Calculated properties

When Al2Fe3 (#141) is calculated with r2SCAN, the density is 5.92 g/cm³, the cohesive energy is 4.42 eV/atom and the states at Fermi level is 0.429 per eV per atom.
We ran r2SCAN on Cs2Ge4Mg (#216) and found that its formation energy is -0.23 eV/atom.
When NbMn2AlC2 (P63/mmc) is calculated with r2SCAN, the shear modulus is 118 GPa and the Young's modulus is 291 GPa.
When Pd6Se (Pnma) is calculated with r2SCAN, the density is 10.68 g/cm³, the energy above competing phases is 81 meV/atom, the cohesive energy is 3.92 eV/atom and the states at Fermi level is 0.67 per eV per atom.
We ran r2SCAN+rVV10 on Mg4BAsSe4 (Cmc21) and found that its volume is 19.0 Å³/atom.
When Cs2BeO2 (I4/mmm) is calculated with r2SCAN, the volume is 24.4 Å³/atom.
We ran r2SCAN on Mg19SiN10S2 (P63/mmc) and found that its formation energy is -0.90 eV/atom.
When Co2Ga3Hf4Mn3 (#12) is calculated with r2SCAN, the lead of the lowest order, collinear or not, over parallel spins is 52 meV per magnetic atom.
When InP5Zn4 (#10) is calculated with r2SCAN+rVV10, the volume is 19.8 Å³/atom.
We ran HSE06 on Cu2RhIrRe2S8 (I-42m) and found that its formation energy is -0.60 eV/atom.
When BiSe3Si (#148) is calculated with r2SCAN+rVV10, the density is 5.75 g/cm³, the energy above competing phases is -29 meV/atom and the cohesive energy is 3.57 eV/atom.
We ran r2SCAN on Ga2Mn4Zn3 (#139) and found that its density is 7.03 g/cm³, its cohesive energy is 2.62 eV/atom and its states at Fermi level is 0.638 per eV per atom.